Computed values

| formula | system | theory | remark | result |
|---|---|---|---|---|
| OH-terminated α-cristobalite SiO2(101) with 4.9 OH nm⁻² as single silanols | reaction O-GaMe2* + glycol → O-GaMe(OCH2CH2OH)* + CH4 (co-reactant's ligand exchange; following O-H* + GaMe3 → O-GaMe2* + CH4; the grafted Ga is bonded to one O and one OH of the surface), 1.63 nm² cell | transition-state theory on r2SCAN+rVV10 | this method missed its lab check on barriers | base-10 logarithm of the forward reaction rate constant (s⁻¹) from the adsorbed complex at 100 °C -2.5; base-10 logarithm of the forward reaction rate constant (s⁻¹) from the adsorbed complex at 200 °C 0.5; base-10 logarithm of the forward reaction rate constant (s⁻¹) from the adsorbed complex at 300 °C 2.6; base-10 logarithm of the forward reaction rate constant (s⁻¹) from the adsorbed complex at 400 °C 4.0 |
| otherwise clean GaAs(001)–c(4 × 4)-α | reaction C2H5* + H* → C2H6(g) (recombinative desorption) at the two atoms of one dimer (Ga-C2H5 and As-H), the dimer is the middle one of its block, 1.28 nm² cell | transition-state theory on rev-vdW-DF2//r2SCAN+rVV10 | r2SCAN+rVV10 missed its lab check on barriers; the surface rearranged as it relaxed | log10 k (k in s⁻¹) at 400 °C 3.3; log10 k (k in s⁻¹) at 550 °C 5.0; log10 k (k in s⁻¹) at 700 °C 6.3 |
| hydroxylated α-Al2O3(0001), with 15.3 bridging OH per nm² | reaction O-Al(NMe2)2* + H2O → O-Al(NMe2)(OH)* + HNMe2 (co-reactant's ligand exchange; following O-H* + Al(NMe2)3 → O-Al(NMe2)2* + HNMe2; the grafted Al is bonded to one O and one OH of the surface), 1.37 nm² cell | transition-state theory on RPBE//r2SCAN+rVV10 | r2SCAN+rVV10 missed its lab check on barriers | log₁₀ of the barrier-crossing rate constant (s⁻¹) from an intermediate at 100 °C 5.1; log₁₀ of the barrier-crossing rate constant (s⁻¹) from an intermediate at 200 °C 6.5; log₁₀ of the barrier-crossing rate constant (s⁻¹) from an intermediate at 300 °C 7.5; log₁₀ of the barrier-crossing rate constant (s⁻¹) from an intermediate at 400 °C 8.2 |
| (100) face of silicon in the 2×1 reconstruction, with each dimer passivated by one NH2 and one H and NH2 confined to one side of the row | etch step (*Si)2(*SiH)Si(NH2) + HBr(g) → (*Si)2SiBr(NH2) + *SiH2 (HBr breaking the Si-Si dimer bond), 1.18 nm² cell | transition-state theory on RPBE//r2SCAN+rVV10 | r2SCAN+rVV10 missed its lab check on barriers; a higher saddle may lie on the way; a proton is already shared or passed in the adsorbed state | log10 k (k in s⁻¹, reaction from the adsorbed state, 25 °C) -7.4; log10 k (k in s⁻¹, reaction from the adsorbed state, 250 °C) 1.7; log10 k (k in s⁻¹, reaction from the adsorbed state, 600 °C) 6.7 |
| β-Si3N4(0001) with 6.0 NH2 and 6.0 NH per nm² | reaction Ta-N-H* + TaCl5 → Ta-N-TaCl4* + HCl (next cycle's ligand exchange; following N-H* + TaCl5 → N-TaCl4* + HCl and then N-TaCl4* + NH3 → N-TaCl3(NH2)* + HCl and then N-TaCl3(NH2)* + NH3 → N-TaCl2(NH2)2* + HCl and then N-TaCl2(NH2)2* + NH3 → N-TaCl(NH2)3* + HCl and then N-TaCl(NH2)3* + NH3 → N-Ta(NH2)4* + HCl; the grafted Ta is bonded to one NH of the surface), 1.50 nm² cell | transition-state theory on r2SCAN+rVV10 | this method missed its lab check on barriers; a lower path may exist; the products lie above the transition state; the saddle may be that of another motion | base-10 logarithm of the forward reaction rate constant (s⁻¹) from the adsorbed complex at 100 °C 5.3; base-10 logarithm of the forward reaction rate constant (s⁻¹) from the adsorbed complex at 200 °C 7.0; base-10 logarithm of the forward reaction rate constant (s⁻¹) from the adsorbed complex at 300 °C 8.2; base-10 logarithm of the forward reaction rate constant (s⁻¹) from the adsorbed complex at 400 °C 9.0 |
| GaN(10-10), with one NH2 on each top Ga and one H on each top N | reaction N-H* + SiH3(NiPr2) → N-SiH3* + HNiPr2 (first ligand exchange), 0.99 nm² cell | transition-state theory on r2SCAN+rVV10 | this method missed its lab check on barriers; a higher saddle may lie on the way | base-10 logarithm of the forward reaction rate constant (s⁻¹) from the adsorbed complex at 100 °C -0.1; base-10 logarithm of the forward reaction rate constant (s⁻¹) from the adsorbed complex at 200 °C 2.3; base-10 logarithm of the forward reaction rate constant (s⁻¹) from the adsorbed complex at 300 °C 3.9; base-10 logarithm of the forward reaction rate constant (s⁻¹) from the adsorbed complex at 400 °C 5.0 |
| bare Ge(100) showing the p(2×2) buckled-dimer structure | reaction InMe2* → InMe* + Me* (further dissociation; following InMe3 → InMe2* + Me*; the grafted In is bonded to two Ge of the surface), 1.28 nm² cell | transition-state theory on rev-vdW-DF2//r2SCAN+rVV10 | not checked against measurements | log10 k (k in s⁻¹) at 100 °C 8.3; log10 k (k in s⁻¹) at 200 °C 9.3; log10 k (k in s⁻¹) at 300 °C 9.9; log10 k (k in s⁻¹) at 400 °C 10.3 |
| monoclinic ZrO2(-111) with a hydroxylated surface: terminal OH 2.3 nm⁻², bridging OH 2.3 nm⁻², H2O 2.3 nm⁻² | reaction O-H* + ZnEt2 → O-ZnEt* + C2H6 (first ligand exchange), 1.33 nm² cell | transition-state theory on ωB97M-V//r2SCAN+rVV10 | r2SCAN+rVV10 missed its lab check on barriers; other bonds change too | log10 of the surface reaction rate constant in s⁻¹, starting from the adsorbed state, at 100 °C 5.9; log10 of the surface reaction rate constant in s⁻¹, starting from the adsorbed state, at 200 °C 7.5; log10 of the surface reaction rate constant in s⁻¹, starting from the adsorbed state, at 300 °C 8.5; log10 of the surface reaction rate constant in s⁻¹, starting from the adsorbed state, at 400 °C 9.2 |
| Si(001)-(2×1):H surface, apart from the reacting sites | reaction Ge2H5* → GeH* + GeH4(g) (elimination from an adsorbed fragment; the group's GeH3 leaves with one of its own H atoms) at the two atoms of one dimer (Ge-Ge2H5 and Ge-H), 2.36 nm² cell | transition-state theory on ωB97M-V//r2SCAN+rVV10 | not checked against measurements; the products lie above the transition state | log10 k_IS→TS (k in s⁻¹, IS = start of the path) at 400 °C 1.3; log10 k_IS→TS (k in s⁻¹, IS = start of the path) at 600 °C 4.0; log10 k_IS→TS (k in s⁻¹, IS = start of the path) at 800 °C 5.7; log10 k_IS→TS (k in s⁻¹, IS = start of the path) at 1000 °C 6.9 |
| ZnF2(110) with a single ZnF2 unit added | ligand transfer F* + AlCl(CH3)2 → Cl* + AlF(CH3)2, which hands Cl to the added Zn atom (originally bonded to 5 F), 1.65 nm² cell | transition-state theory on r2SCAN+rVV10 | this method missed its lab check on barriers; a higher saddle may lie on the way; the products lie above the transition state | log10 of the surface reaction rate constant in s⁻¹ at 150 °C, from the adsorbed state 8.5; log10 of the surface reaction rate constant in s⁻¹ at 250 °C, from the adsorbed state 9.4; log10 of the surface reaction rate constant in s⁻¹ at 350 °C, from the adsorbed state 10.1 |
| La2O3 (0001) (hexagonal, hydroxylated, 10.0 OH/nm²) | reaction O-H* + AlMe3 → O-AlMe2* + CH4 (first ligand exchange), 1.20 nm² cell | transition-state theory on r2SCAN+rVV10 | this method missed its lab check on barriers | log10 of the surface reaction rate constant in s⁻¹, starting from the adsorbed state, at 100 °C 3.3; log10 of the surface reaction rate constant in s⁻¹, starting from the adsorbed state, at 200 °C 5.2; log10 of the surface reaction rate constant in s⁻¹, starting from the adsorbed state, at 300 °C 6.5; log10 of the surface reaction rate constant in s⁻¹, starting from the adsorbed state, at 400 °C 7.3 |
| hydroxylated rutile SnO2(110), with 4.7 terminal OH and 4.7 bridging OH per nm² | reaction O-H* + ZnEt2 → O-ZnEt* + C2H6 (first ligand exchange), 1.29 nm² cell | transition-state theory on rev-vdW-DF2//r2SCAN+rVV10 | r2SCAN+rVV10 missed its lab check on barriers; charge probably enters the slab's conduction band, so it's sensitive to the k-mesh and method; sensitive to the slab's thickness; the path was followed in a higher electronic state; the surface has already gained unpaired spins | log10 of the surface reaction rate constant in s⁻¹, starting from the adsorbed state, at 100 °C 1.2; log10 of the surface reaction rate constant in s⁻¹, starting from the adsorbed state, at 200 °C 3.6; log10 of the surface reaction rate constant in s⁻¹, starting from the adsorbed state, at 300 °C 5.2; log10 of the surface reaction rate constant in s⁻¹, starting from the adsorbed state, at 400 °C 6.2 |